{"compound": "an O vacancy in amorphous In-Ga-Zn oxide (In:Ga:Zn = 1:2:1)", "system": "171-atom sample no. 3", "method": "HSE06 + transition-state theory with r²SCAN prefactors", "remark": "a learned potential made the glass; not checked against measurements; corrected for the glass's own relaxation", "log10 of the diffusivity's Arrhenius prefactor in cm²/s (charge +2, 100 to 400 °C)": -2.5}
{"compound": "O vacancy in amorphous In–Ga–O with a cation ratio In:Ga of 2:1", "system": "model 8 (180 atoms/cell)", "method": "HSE06 + transition-state theory with r²SCAN prefactors", "remark": "a learned potential made the glass; not checked against measurements", "log10 of the diffusivity's Arrhenius prefactor in cm²/s (charge +2, 100 to 400 °C)": -1.3}
{"compound": "interstitial hydrogen in amorphous gallium zinc oxide (Ga:Zn = 1:5)", "system": "model 1 (150 atoms/cell)", "method": "HSE06 (relaxed in HSE06) + transition-state theory with r²SCAN prefactors", "remark": "a learned potential made the glass; the activation energy is too high, to judge by measurements", "log10 of the diffusivity's Arrhenius prefactor in cm²/s (charge +1, 100 to 400 °C)": -0.5}
{"compound": "interstitial H in amorphous In-Ga oxide (In:Ga = 1:1)", "system": "180-atom sample no. 1", "method": "DD-PBE0 + transition-state theory with r²SCAN prefactors", "remark": "a learned potential made the glass; the activation energy is too high, to judge by measurements", "log10 of the diffusivity's Arrhenius prefactor in cm²/s (charge +1, 100 to 400 °C)": -1.2}
{"compound": "an O vacancy in amorphous In-Ga-Zn oxide (In:Ga:Zn = 3:1:1)", "system": "168-atom sample no. 1", "method": "HISS + transition-state theory with r²SCAN prefactors", "remark": "a learned potential made the glass; not checked against measurements", "log10 of the diffusivity's Arrhenius prefactor in cm²/s (charge +2, 100 to 400 °C)": -0.4}
{"compound": "an O vacancy in amorphous In-Zn oxide (In:Zn = 1:5)", "system": "150-atom sample no. 5", "method": "DD-PBE0 + transition-state theory with r²SCAN prefactors", "remark": "a learned potential made the glass; not checked against measurements", "log10 of the diffusivity's Arrhenius prefactor in cm²/s (charge +2, 100 to 400 °C)": -0.3}
{"compound": "H at an interstitial site in amorphous In-Ga-Zn oxide (In:Ga:Zn = 2:1:2 at. ratio)", "system": "model 2 (161 atoms/cell)", "method": "r²SCAN + transition-state theory", "remark": "a learned potential made the glass; the activation energy is too high, to judge by measurements", "log10 of the diffusivity's Arrhenius prefactor in cm²/s (charge +1, 100 to 400 °C)": -0.8}